Computed values

At the BEEF-vdW level, NiRu₅(101̄0) in R32 (slab thickness = 8.0 Å) shows a calculated band gap of 0.00 eV.

According to DFT-r2SCAN, a Ta substitutional on Ti (site 1 of 3) in Ti₅C₃Si₂ in R3̄m (substituted fraction x = 1/20) has a lattice constant a of 3.069 Å, a lattice constant c of 45.74 Å, a mean distance from the doped site to its 6 nearest neighbours of 2.203 Å and a change in volume per atom of 0.380 %.

At the MACE-MPA-0 (machine-learned potential) level, W₃Cr₃B₈ in P1̄ shows a volume of 8.9 Å³/atom.

According to HISS, PdBaO₃(100) in C2/m (slab thickness = 9.7 Å) has an electron affinity of 1.51 eV.

According to r2SCAN+SOC, In₇Mg₂(0001) in P3̄1m (slab thickness = 21.9 Å) has a surface energy of 0.55 J/m2.

At the DFT-r2SCAN level, a Na substitutional on Fe in R-phase FeBiO₃ (substituted fraction x = 1/8) shows a net spin moment of the cell of 3 μB and a largest spin moment on one atom of 3.882 μB.

According to LAK, the (11-20) surface of Mg2Pb3S4Se in R-3m (6.0 Å film) has an electron affinity of 4.24 eV.

According to SOGGA, Tl substituting for Cd (site 1 of 4) in Cd4Zn3Te7 in R3m (1 in 12) (remark: doubtful: it includes the strain energy of another functional's geometry) has a substitution energy of 1.14 eV.

At the BEEF-vdW level, the (11-20) surface of NaRhS2 in P-3m1 (10.8 Å film) shows an ionization energy of 4.97 eV.

According to optB88-vdW, GaTi₃(100) in Pmmn (slab thickness = 9.2 Å) (remark: doubtful: it includes the strain energy of another functional's geometry) has a surface energy of 2.04 J/m2.

According to PET-OMAD-S (machine-learned potential), PbK₂SeTe in P2₁/m has a volume of 40.2 Å³/atom.

At the DFT-PBEsol level, a B substitutional on Ga in β-GaN (substituted fraction x = 1/16) shows a substitution energy of 0.10 eV.

At the SCAN+rVV10 level, a neutral In vacancy (site 2 of 4) in In2GaAs3 in Pm (24-atom cell, from the pure elements) (remark: doubtful: it includes the strain energy of another functional's geometry) shows a formation energy of 3.52 eV.

According to DFT-r2SCAN, a neutral Mo-on-Nb antisite defect (next to 6 Se) in MoNbSSe₃ in Pmm2 (relative to the pure elements, supercell of 24 atoms) (remark: doubtful: it includes the strain energy of another functional's geometry) has a formation energy of 0.60 eV.

According to DFT-PBEsol, ZnPd₄Ti₄(001) in I4/mmm (slab thickness = 5.7 Å) has a work function of 4.11 eV.

At the DFT-PBEsol level, a neutral Ir vacancy (site 1 of 3) in Ir5In3 in Cmmm (32-atom cell, In-rich) shows a formation energy of 0.80 eV.

According to r2SCAN+SOC, Rh4InSn6 in I-42m has a formation energy of -0.39 eV/atom.

At the DFT (LDA) level, a neutral Se vacancy (site 3 of 3) in GaIn₃Se₃S in R3m (simulation box of 32 atoms) shows a calculated widest gap near the Fermi level of 0.324 eV and a calculated gap between filled and empty levels of 0.324 eV.

According to r2SCAN+SOC, an Al substitutional on Zn in Zn₃PdPt₂Zr₃ in P31m (substituted fraction x = 1/9) (remark: doubtful: it includes the strain energy of another functional's geometry) has a substitution energy of -0.70 eV.

According to DFT-PBEsol, Bi₂CaO₄(010) in C2/m (slab thickness = 8.8 Å) has an ionization energy of 4.85 eV.

According to DFT-PBEsol, a Bi substitutional on Te in Li₂K₂SeTe in P4mm (substituted fraction x = 1/4) has a calculated widest gap near the Fermi level of 1.512 eV and a calculated gap between filled and empty levels of 0.000 eV.

At the PBEsol+DMFT level, F substituting for O (next to 1 Cu and 2 W) in CuGaW2O8 in C2/c (1 in 32) shows a largest lasting moment of a d shell in the paramagnet of 0.000 μB and a largest instantaneous moment of a d shell of 0.234 μB.

At the vdW-DF3-opt1 level, a neutral N interstitial in ZrPtNi4 in F-43m (24-atom cell) shows a density of states within about 0.4 eV of the Fermi level of 0.970 states/eV per atom.

According to r2SCAN+D3(BJ)-ATM, VZrSb(100) in I4/mmm (slab thickness = 8.0 Å) has a density of states within about 0.2 eV of the Fermi level of 0.659 states/eV per atom.